Simulation summary

Crystal; Space group; Case; observed; Theory; Remark; Result
ruthenium oxide; P42/mnm; -; -; optB88-vdW; -; mean density of states in a window of roughly ±0.4 eV centred on EF 0.708 states/eV per atom
SnGe11Si2; Cm; neutral Si interstitial, 42-atom cell, from the pure elements; -; PBEsol; -; energy of formation 2.8 eV
(001) Pt5Ge2 surface; C2/c; 11.1 Å thick layer; -; PET-MAD-S 1.6 (machine-learned potential); doubtful; E_surf 1.8 J/m^2
(110) NaCaP surface; F-43m; 4.7 Å thick layer; -; HSE06+BSE; -; "Eb (lowest direct exciton) 1.000 eV; spectral position of the lowest-energy bright exciton 0.995 eV"
MgPb4S2Se3; Cm; Sb(Pb) (site 4 of 4), 1/12 substitution; -; r2SCAN; -; "cell length a 7.138 Å; b-axis lattice constant 4.182 Å; cell length c 17.94 Å; mean distance between the dopant and its 6 nearest neighbours 2.925 Å; per-atom volume change ΔV/V0 -0.044 %"
La5Ga2Sn; I4/mcm; neutral Sn-on-La antisite (6-fold site), 32-atom cell; -; HISS; -; mean density of states in a window of roughly ±0.4 eV centred on EF 0.607 states/eV per atom
WTe2; P-6m2; sheet, 1 layer; -; vdW-DF-cx; -; valence band maximum below the vacuum level 4.7 eV
TiSiO4; P-421m; (100) surface, 10.9 Å film; -; r2SCAN; -; E_surf 0.9 J/m^2
LiMgInO3; Imm2; -; -; SCAN; doubtful: it includes the strain energy of another functional's geometry; formation energy -2.3 eV atom⁻¹
Sr2NiCu; P63/mmc; -; -; PBEsol; -; computed bandgap energy 0.0 eV
Sc2O2ClBr; Pmm2; sheet, 3 layers; -; HISS; doubtful; valence band maximum below the vacuum level 8.7 eV
ordered Hf0.25Zr0.5Ti0.25N; C2/m; -; -; r2SCAN+D3(BJ)-ATM; -; mean density of states in a window of roughly ±0.4 eV centred on EF 0.367 states/eV per atom
HfNbNiGe2; C2/m; Al(Ni), 1/6 substitution; -; r2SCAN; -; mean density of states in a window of roughly ±0.4 eV centred on EF 0.410 states/eV per atom
PdPt3Ge2; Pmc21; -; -; HSE06; -; volume per atom 15 Å³ per atom
(100) TaNi4Ga surface; C2/m; 6.4 Å thick layer; -; r2SCAN+rVV10; -; E_vac − EF 4.9 eV
RuOs2P12; P-1; -; -; r2SCAN; -; mean Ru–neighbor distance (6 nearest neighbors) 2.378 Å
Sr2NiSi3; Pmm2; Fe(Ni), 1/4 substitution; -; r2SCAN+rVV10; -; ΔE_sub 1.1 eV
Mg2Pt3Pd8; P-1; (010) surface, 11.8 Å film; -; r2SCAN; -; "mean NN distance 2.705 Å; slab thickness between the outermost nuclei 11.11 Å; separation of the closest pair of atoms 2.660 Å"
PdAg3; P63/mmc; (10-11) surface, 10.1 Å film; -; PBEsol; -; mean density of states in a window of roughly ±0.2 eV centred on EF 0.262 states/eV per atom
gray As; R-3m; sheet, 1 layer; -; r2SCAN+D4; -; cleavage energy 0.3 J/m^2
(11-20) LaTlSeTe surface; R3m; 6.7 Å thick layer; -; HSE06; -; valence band maximum below the vacuum level 4.6 eV
cubic trizirconium tetranitride; -; Pb(Zr), 1/12 substitution; "undoped Zr3N4 (cubic Th3P4 type, I-43d): band gap 1.6 eV (direct; spectroscopy combined with theory, soft X-ray spectroscopy)"; HSE06; -; "computed maximum gap around the Fermi energy 1.454 eV; computed E_LUMO − E_HOMO 1.454 eV"
Fe3Co2Ni7; Pm; Ag substituting for Ni (site 3 of 4), 1 in 14; -; r2SCAN; doubtful: it includes the strain energy of another functional's geometry; ΔE_sub 1.5 eV
ordered In0.25Ga0.75Se0.875S0.125; Cm; two-dimensional structure, 1L; -; HSE06+D3; -; "mean NN distance 2.462 Å; geometric thickness (center to center of the outermost atoms) 5.311 Å; cell length a 3.798 Å; b-axis lattice constant 13.21 Å"
YBi2Cu3O6; C2/m; -; -; PBEsol; doubtful; directionally averaged hole effective mass (harmonic mean) 1.740 mₑ
ordered Sb2S0.5Te2.5; -; P(Te) (site 3 of 3) in a sheet, 1/10 substitution; -; HSE06; -; E_vac − EF 5.0 eV
K3Rb2AuO2Te; P-4m2; -; -; OFR2; -; alloy formation enthalpy from the P4/mmm parent compounds K5AuO2Te and Rb5AuO2Te 10.27 meV atom⁻¹
HfNi4Al3; R-3m; Cd(Al) (8-fold site), 1/12 substitution; -; HSE12s; -; mean density of states in a window of roughly ±0.4 eV centred on EF 0.355 states/eV per atom
Al3InAsSb3; Cm; -; -; r2SCAN; -; formation energy -0.3 eV atom⁻¹
KCrSeTe; R3m; (11-20) surface, 7.9 Å film; -; PBEsol; -; magnetization M 0.8 μB/atom
RuCo2NiAl4; P4/mmm; -; -; HSE06; -; mean density of states in a window of roughly ±0.4 eV centred on EF 0.219 states/eV per atom
(001) AuBiTe surface; P213; 13.8 Å thick layer; -; r2SCAN; -; computed bandgap energy 0.0 eV